LAK on r²SCAN geometries run on non-crystalline In-Zn oxide of metal composition In:Zn = 1:2, Zn atom (bonded to 5 O at 2.04 to 2.35 Å), sample 5, generated by quenching, no defect introduced (remark: such values missed their lab check; a learned potential made the glass) finished: ⁶⁷Zn quadrupole coupling C_Q (eQV_zz/h) = -16.6 MHz
LAK on r²SCAN geometries run on amorphous InGaZnO_x (In/Ga/Zn molar ratio 1/4/1), Zn atom (bonded to 4 O at 1.87 to 2.12 Å), sample 4, generated by quenching, no defect introduced (remark: such values missed their lab check; a learned potential made the glass) finished: ⁶⁷Zn quadrupole coupling C_Q (eQV_zz/h) = 29.2 MHz
DFT (r2SCAN) run on low-density amorphous structure of InGaZnO₄ at 5.24 grams per cubic centimetre, Zn atom (bonded to 4 O; 3.84 Å from the defect) at an O vacancy (charge +2; the missing O was bonded to 1 In, 1 Ga and 1 Zn; nearest metals Ga at 2.4 Å, In at 2.5 Å, Zn at 2.6 Å, Ga at 2.8 Å and Zn at 3.3 Å) (remark: such values missed their lab check; a learned potential made the glass) finished: ⁶⁷Zn quadrupole coupling C_Q (eQV_zz/h) = -25.3 MHz, EFG tensor asymmetry = 0.17
LAK on r²SCAN geometries run on non-crystalline Ga-Zn oxide of metal composition Ga:Zn = 1:5, Zn atom (bonded to 4 O; 3.93 Å from the defect) at interstitial H (charge -1; as a hydroxyl; nearest metals Zn at 2.5 Å, Zn at 2.5 Å, Zn at 2.6 Å, Zn at 2.6 Å and Zn at 2.9 Å) (remark: such values missed their lab check; a learned potential made the glass; it may ionize in a larger cell; metals trap two of the electrons, and in HSE06 such forms are almost never as stable as charge +1; includes a lasting rearrangement of the glass) finished: ⁶⁷Zn quadrupole coupling C_Q (eQV_zz/h) = -14.8 MHz
DFT (r2SCAN) run on amorphous In-Zn oxide (In:Zn = 1:3), Zn atom (bonded to 4 O; 3.91 Å from the defect) at interstitial H (charge -1; as a hydroxyl; nearest metals In at 2.5 Å, Zn at 2.5 Å, Zn at 2.6 Å, Zn at 2.6 Å and Zn at 2.7 Å) (remark: such values missed their lab check; a learned potential made the glass; it may ionize in a larger cell; metals trap two of the electrons, and in HSE06 such forms are almost never as stable as charge +1; includes a lasting rearrangement of the glass; the sign means little, as η is near 1) finished: ⁶⁷Zn quadrupole coupling C_Q (eQV_zz/h) = -22.3 MHz, EFG tensor asymmetry = 0.93
LAK on r²SCAN geometries run on non-crystalline Ga-Zn oxide of metal composition Ga:Zn = 1:2, Zn atom (bonded to 4 O; 2.94 Å from the defect) at an O vacancy holding two H (charge +2; as one H on metal and a hydroxyl; the missing O was bonded to 1 Ga and 3 Zn; nearest metals Zn at 1.7 Å, Zn at 2.0 Å, Zn at 2.9 Å, Ga at 3.0 Å and Zn at 3.1 Å) (remark: such values missed their lab check; a learned potential made the glass; includes a lasting rearrangement of the glass) finished: ⁶⁷Zn quadrupole coupling C_Q (eQV_zz/h) = 20.3 MHz
DFT (r2SCAN) run on amorphous In-Ga-Zn oxide (In:Ga:Zn = 5:1:6), Zn atom (bonded to 4 O; 2.49 Å from the defect) at an O vacancy holding two H (charge 0; as one H on metal and a hydroxyl; the missing O was bonded to 2 In and 1 Ga; nearest metals Ga at 1.9 Å, In at 2.3 Å, In at 2.5 Å, Zn at 3.2 Å and Zn at 3.8 Å) (remark: such values missed their lab check; a learned potential made the glass; it may ionize in a larger cell) finished: ⁶⁷Zn quadrupole coupling C_Q (eQV_zz/h) = 25.1 MHz, EFG tensor asymmetry = 0.76
HSE06 on r²SCAN geometries run on amorphous InGaZnO_x (In/Ga/Zn molar ratio 2/1/3), Zn atom (bonded to 4 O; 3.85 Å from the defect) at interstitial H (charge -1; as H on metal; nearest metals Ga at 1.6 Å, In at 2.1 Å, In at 2.9 Å, Zn at 3.4 Å and Ga at 3.7 Å) (remark: such values missed their lab check; a learned potential made the glass; usually not the lowest form at this charge; includes a lasting rearrangement of the glass) finished: ⁶⁷Zn quadrupole coupling C_Q (eQV_zz/h) = 21.6 MHz
r²SCAN with semicore states run on non-crystalline In-Zn oxide of metal composition In:Zn = 1:5, Zn atom (bonded to 5 O at 1.89 to 2.46 Å), sample 4, generated by quenching, no defect introduced (remark: such values missed their lab check; a learned potential made the glass) finished: ⁶⁷Zn quadrupole coupling C_Q (eQV_zz/h) = -20.4 MHz
HSE06 on r²SCAN geometries run on non-crystalline In-Zn oxide of metal composition In:Zn = 2:1, Zn atom (bonded to 5 O; to 4 O without the defect; 3.22 Å from the defect) at an O vacancy holding one H (charge -1; as H on metal; the missing O was bonded to 3 In; nearest metals In at 1.8 Å, In at 2.0 Å, In at 3.0 Å, In at 3.5 Å and Zn at 3.5 Å) (remark: such values missed their lab check; a learned potential made the glass; it may ionize in a larger cell; metals trap two of the electrons, and in HSE06 such forms are almost never as stable as charge +1; includes a lasting rearrangement of the glass) finished: ⁶⁷Zn quadrupole coupling C_Q (eQV_zz/h) = -18.7 MHz
r²SCAN with semicore states run on amorphous In-Ga-Zn oxide (In:Ga:Zn = 2:3:1), Zn atom (bonded to 4 O at 1.93 to 2.08 Å), defect-free, quenched sample 5 (remark: such values missed their lab check; a learned potential made the glass; the sign means little, as η is near 1) finished: ⁶⁷Zn quadrupole coupling C_Q (eQV_zz/h) = 17.2 MHz
HSE06 on r²SCAN geometries run on amorphous In-Ga-Zn oxide (In:Ga:Zn = 3:1:1), Zn atom (bonded to 4 O; 3.85 Å from the defect) at an O vacancy (charge 0; the missing O was bonded to 2 In and 2 Zn; nearest metals Zn at 1.6 Å, Zn at 1.8 Å, In at 1.8 Å, In at 2.5 Å and Zn at 3.7 Å) (remark: such values missed their lab check; a learned potential made the glass; the sign means little, as η is near 1) finished: ⁶⁷Zn quadrupole coupling C_Q (eQV_zz/h) = 21.6 MHz